Calculated properties

transition-state theory on HSE06-D3(BJ)//r2SCAN+rVV10 with a CCSD(T) cluster correction run on H-terminated Si(100)-(2×1) with one H per dimer atom, reaction Si-H* + SiH3(NSi2H6) → Si-NSi2H6* + SiH4 (ligand's swap with surface hydrogen), simulation box cross-sectional area: 1.18 nm2 (remark: not checked against measurements) finished: decadic logarithm of the unimolecular rate constant (s⁻¹) for reaction of the adsorbed complex at 300 °C = -4.7, decadic logarithm of the unimolecular rate constant (s⁻¹) for reaction of the adsorbed complex at 400 °C = -2.4
transition-state theory on r2SCAN+rVV10 run on α-cristobalite SiO2(101) surface with 4.9 single silanol groups/nm², reaction O-WF4(OH)* + H2O → O-WF3(OH)2* + HF (co-reactant's ligand exchange; following O-H* + WF6 → O-WF5* + HF and then O-WF5* + H2O → O-WF4(OH)* + HF; the grafted W is bonded to one O of the surface), simulation box cross-sectional area: 1.63 nm2 (remark: this method missed its lab check on barriers) finished: decadic logarithm of the unimolecular rate constant (s⁻¹) for reaction of the adsorbed complex at 300 °C = 2.0, decadic logarithm of the unimolecular rate constant (s⁻¹) for reaction of the adsorbed complex at 400 °C = 3.6
transition-state theory on HSE06-D3(BJ)//r2SCAN+rVV10 run on otherwise clean Si0.5Ge0.5(001)-2×1 with its in-plane lattice constant fixed to that of Si (strain −2.0%), reaction SiH2* → SiH* + H* (decomposition of an adsorbed fragment; the group's H moves to a surface Si atom that is two bonds from its site) bridging the two atoms of one dimer (Si and Si), slab model with a 2.36 nm² lateral cell (remark: r2SCAN+rVV10 missed its lab check on barriers; one random arrangement of the alloy; the path was followed in a higher electronic state) finished: log10[k(400 °C)/s⁻¹] = 4.7, log10[k(600 °C)/s⁻¹] = 6.6, log10[k(800 °C)/s⁻¹] = 7.8, log10[k(1000 °C)/s⁻¹] = 8.6
transition-state theory on HSE06-D3(BJ)//r2SCAN+rVV10 with a ωB97M-V cluster correction run on (0001) surface of β-Si3N4 covered with NH2 (6.0 nm⁻²) and NH (6.0 nm⁻²), reaction N-Ti(NH2)2(NMe2)* + NH3 → N-Ti(NH2)3* + HNMe2 (co-reactant's ligand exchange; following N-H* + Ti(NMe2)4 → N-Ti(NMe2)3* + HNMe2 and then N-Ti(NMe2)3* + NH3 → N-Ti(NH2)(NMe2)2* + HNMe2 and then N-Ti(NH2)(NMe2)2* + NH3 → N-Ti(NH2)2(NMe2)* + HNMe2; the grafted Ti is bonded to one NH of the surface), simulation box cross-sectional area: 1.50 nm2 (remark: r2SCAN+rVV10 missed its lab check on barriers) finished: decadic logarithm of the unimolecular rate constant (s⁻¹) for reaction of the adsorbed complex at 300 °C = 4.7, decadic logarithm of the unimolecular rate constant (s⁻¹) for reaction of the adsorbed complex at 400 °C = 6.0
transition-state theory on HSE06-D3(BJ)//r2SCAN+rVV10 run on (001)-(2×1) surface of Ge, clean away from the reaction site, reaction SiCl2* → SiCl* + Cl* (decomposition of an adsorbed fragment; the group's Cl moves to a surface Ge atom that is two bonds from its site) bridging the two atoms of one dimer (Ge and Ge), slab model with a 2.56 nm² lateral cell (remark: r2SCAN+rVV10 missed its lab check on barriers) finished: log10[k(300 °C)/s⁻¹] = 4.6, log10[k(400 °C)/s⁻¹] = 5.8, log10[k(500 °C)/s⁻¹] = 6.7